In2AsPS6 in Imm2 by r2SCAN meta-GGA → volume 25.5 Å³ per atom